Relaxed structures from a DFT study of the etch step CH3Cl(g) → CH3 (on 1 Si) + Cl (on 1 Si) (CH3Cl breaking its C-Cl bond) on bare Si(111), with adatoms and rest atoms (2×2)

They can include metastable forms and reference structures, such as a clean host or a free molecule. Learned potentials proposed many of the starting structures, and made any amorphous part.

A slab (CClH15Si75), relaxed in r2SCAN+rVV10 with the first 36 atoms held:
92
Lattice="13.3149 0 0 -6.6574 11.531 0 0 0 27.5" pbc="T T F"
H 2.221 0.004 6
H 8.894 0.004 6.002
H 5.542 1.939 6.002
H 12.199 1.91 6.002
H 2.236 3.848 6.002
H 8.879 3.847 6
H -1.115 5.782 6.002
H 5.541 5.754 6.002
H -4.421 7.691 6.002
H 2.221 7.691 6
H -1.116 9.598 6.002
H 5.543 9.626 6.002
Si 2.219 0 7.497
Si 8.877 0 7.497
Si -1.11 1.922 7.497
Si 5.548 1.922 7.497
Si 2.219 3.844 7.497
Si 8.877 3.844 7.497
Si -1.11 5.766 7.497
Si 5.548 5.766 7.497
Si -4.438 7.687 7.497
Si 2.219 7.687 7.497
Si -1.11 9.609 7.497
Si 5.548 9.609 7.497
Si 0 0 8.282
Si 6.657 0 8.282
Si 3.329 1.922 8.282
Si 9.986 1.922 8.282
Si 0 3.844 8.282
Si 6.657 3.844 8.282
Si -3.329 5.766 8.282
Si 3.329 5.766 8.282
Si 0 7.687 8.282
Si 6.657 7.687 8.282
Si -3.329 9.609 8.282
Si 3.329 9.609 8.282
Si 0.069 0.002 10.626
Si 3.294 1.862 10.626
Si 9.952 1.984 10.624
Si 6.73 3.845 10.624
Si 9.953 5.707 10.625
Si 3.296 5.826 10.626
Si 0.071 7.689 10.625
Si 3.294 9.549 10.624
Si -3.363 9.672 10.626
Si 6.66 0.001 10.667
Si 0.001 3.846 10.668
Si 6.658 7.688 10.668
Si 11.095 0.001 11.067
Si 4.441 3.843 11.066
Si -2.218 7.69 11.066
Si 4.455 0.001 11.517
Si 1.102 1.937 11.517
Si 7.762 1.912 11.517
Si -2.204 3.845 11.518
Si 1.104 5.754 11.517
Si 7.761 5.78 11.517
Si 4.454 7.688 11.518
Si 1.104 9.622 11.517
Si 7.76 9.598 11.517
Si 11.099 0.005 13.335
Si 4.438 3.848 13.335
Si -2.217 7.694 13.336
Si 4.301 0.004 13.92
Si 1.18 1.806 13.921
Si 7.841 2.049 13.92
Si 10.95 3.848 13.922
Si 7.841 5.642 13.921
Si 1.183 5.896 13.922
Si 4.291 7.692 13.922
Si 1.184 9.488 13.92
Si -5.479 9.731 13.921
Si 8.982 0.003 14.447
Si 2.329 3.849 14.447
Si 5.496 5.677 14.446
Si -1.163 5.862 14.446
Si -4.329 7.688 14.448
Si 5.491 9.706 14.449
Si 12.15 1.833 14.451
Si 5.501 2.016 14.453
Si -1.155 9.523 14.453
Si 2.218 0.003 15.022
Si 8.875 3.844 15.038
Si 2.218 7.693 15.039
Si 11.087 0.003 15.732
Si 4.446 3.845 15.731
Si -2.215 7.691 15.732
Cl 6.717 0 17.193
H -2.147 10.713 17.44
H 4.59 0.956 17.585
C 5.058 0.017 17.868
H -1.522 11.457 18.947

A slab (CClH15Si75), relaxed in r2SCAN+rVV10 with the first 36 atoms held:
92
Lattice="13.3149 0 0 -6.6574 11.531 0 0 0 27.5" pbc="T T F"
H 2.221 0.004 6
H 8.894 0.004 6.002
H 5.542 1.939 6.002
H 12.199 1.91 6.002
H 2.236 3.848 6.002
H 8.879 3.847 6
H -1.115 5.782 6.002
H 5.541 5.754 6.002
H -4.421 7.691 6.002
H 2.221 7.691 6
H -1.116 9.598 6.002
H 5.543 9.626 6.002
Si 2.219 0 7.497
Si 8.877 0 7.497
Si -1.11 1.922 7.497
Si 5.548 1.922 7.497
Si 2.219 3.844 7.497
Si 8.877 3.844 7.497
Si -1.11 5.766 7.497
Si 5.548 5.766 7.497
Si -4.438 7.687 7.497
Si 2.219 7.687 7.497
Si -1.11 9.609 7.497
Si 5.548 9.609 7.497
Si 0 0 8.282
Si 6.657 0 8.282
Si 3.329 1.922 8.282
Si 9.986 1.922 8.282
Si 0 3.844 8.282
Si 6.657 3.844 8.282
Si -3.329 5.766 8.282
Si 3.329 5.766 8.282
Si 0 7.687 8.282
Si 6.657 7.687 8.282
Si -3.329 9.609 8.282
Si 3.329 9.609 8.282
Si 0.073 0.002 10.625
Si 3.294 1.862 10.624
Si 9.951 1.985 10.626
Si 6.728 3.846 10.626
Si 9.951 5.705 10.625
Si 3.294 5.828 10.626
Si 0.07 7.688 10.625
Si 3.294 9.548 10.626
Si -3.363 9.672 10.624
Si 6.656 0.003 10.665
Si 0.001 3.846 10.668
Si 6.659 7.689 10.668
Si 11.097 0.001 11.06
Si 4.438 3.844 11.065
Si -2.22 7.688 11.064
Si 4.452 0.002 11.515
Si 1.103 1.937 11.516
Si 7.759 1.91 11.516
Si -2.203 3.845 11.517
Si 1.104 5.755 11.519
Si 7.76 5.78 11.518
Si 4.455 7.688 11.518
Si 1.101 9.625 11.512
Si 7.761 9.597 11.517
Si 11.11 0.008 13.329
Si 4.451 3.853 13.332
Si -2.207 7.692 13.33
Si 4.303 0.005 13.915
Si 1.191 1.803 13.92
Si 7.839 2.049 13.92
Si 10.956 3.849 13.921
Si 7.844 5.646 13.923
Si 1.184 5.892 13.924
Si 4.3 7.692 13.922
Si 1.183 9.491 13.915
Si -5.468 9.736 13.921
Si 8.994 0.004 14.429
Si 12.16 1.836 14.445
Si 2.336 3.848 14.447
Si -1.16 5.863 14.449
Si -4.321 7.69 14.446
Si -1.162 9.524 14.447
Si 5.501 9.706 14.445
Si 5.495 2.016 14.452
Si 5.499 5.677 14.45
Si 2.229 0.004 15.03
Si 8.88 3.844 15.032
Si 2.221 7.696 15.029
Si 11.102 0.004 15.724
Si 4.445 3.839 15.731
Si -2.212 7.698 15.729
H 0.899 10.417 17.147
Cl -1.195 11.464 17.502
H 7.725 0.62 17.565
C 0.553 11.221 17.794
H 0.686 10.952 18.837

A slab (CClH15Si75), relaxed in r2SCAN+rVV10 with the first 36 atoms held:
92
Lattice="13.3149 0 0 -6.6574 11.531 0 0 0 27.5" pbc="T T F"
H 2.221 0.004 6
H 8.894 0.004 6.002
H 5.542 1.939 6.002
H 12.199 1.91 6.002
H 2.236 3.848 6.002
H 8.879 3.847 6
H -1.115 5.782 6.002
H 5.541 5.754 6.002
H -4.421 7.691 6.002
H 2.221 7.691 6
H -1.116 9.598 6.002
H 5.543 9.626 6.002
Si 2.219 0 7.497
Si 8.877 0 7.497
Si -1.11 1.922 7.497
Si 5.548 1.922 7.497
Si 2.219 3.844 7.497
Si 8.877 3.844 7.497
Si -1.11 5.766 7.497
Si 5.548 5.766 7.497
Si -4.438 7.687 7.497
Si 2.219 7.687 7.497
Si -1.11 9.609 7.497
Si 5.548 9.609 7.497
Si 0 0 8.282
Si 6.657 0 8.282
Si 3.329 1.922 8.282
Si 9.986 1.922 8.282
Si 0 3.844 8.282
Si 6.657 3.844 8.282
Si -3.329 5.766 8.282
Si 3.329 5.766 8.282
Si 0 7.687 8.282
Si 6.657 7.687 8.282
Si -3.329 9.609 8.282
Si 3.329 9.609 8.282
Si 0.072 0 10.627
Si 3.295 1.86 10.627
Si 9.953 1.986 10.627
Si 6.729 3.846 10.627
Si 9.954 5.71 10.621
Si 3.292 5.828 10.627
Si 0.07 7.689 10.621
Si 3.292 9.55 10.627
Si -3.362 9.67 10.621
Si 6.658 0.001 10.668
Si 0.001 3.846 10.667
Si 6.658 7.69 10.666
Si 11.096 0.001 11.066
Si 4.439 3.845 11.066
Si -2.216 7.691 11.065
Si 1.103 1.937 11.516
Si 7.76 1.91 11.517
Si -2.203 3.848 11.515
Si 1.1 5.755 11.52
Si 7.762 5.782 11.513
Si 4.454 7.689 11.516
Si 1.1 9.623 11.52
Si 7.762 9.596 11.517
Si -2.203 11.529 11.519
Si 11.099 0.005 13.335
Si 4.442 3.848 13.335
Si -2.216 7.691 13.317
Si 1.184 1.802 13.92
Si 7.836 2.042 13.922
Si 10.96 3.852 13.919
Si 7.843 5.652 13.914
Si 1.175 5.892 13.925
Si 4.296 7.691 13.92
Si 1.179 9.486 13.925
Si -5.472 9.73 13.921
Si -2.36 11.529 13.924
Si 12.154 1.834 14.448
Si 2.327 3.848 14.448
Si 5.498 5.677 14.447
Si 5.498 9.704 14.447
Si 5.492 2.015 14.45
Si -1.173 5.874 14.459
Si -4.311 7.689 14.455
Si -1.17 9.505 14.459
Si 2.329 11.53 14.451
Si 2.219 0.002 15.029
Si 8.878 3.847 15.014
Si 2.22 7.688 15.032
Si 11.099 0.002 15.731
Si 4.438 3.846 15.731
Si -2.224 7.679 15.742
H 9.055 5.598 17.549
H 8.299 7.212 17.762
C 8.923 6.448 18.216
Cl -2.779 7.176 18.522
H 8.528 6.141 19.179
